DFT results

Pd5Te (Cmmm)
functional: DFT-PBEsol
density of states within about 0.2 eV of the Fermi energy: 0.712 states/eV per atom
isotropic shear modulus μ (Hill approximation): 40.33 GPa
Young's modulus (Voigt–Reuss–Hill average): 112.5 GPa
polycrystalline Poisson's ratio ν (Hill average): 0.395
aggregate compressional wave velocity VP: 4.451 km s⁻¹
vt (polycrystal): 1.854 km s⁻¹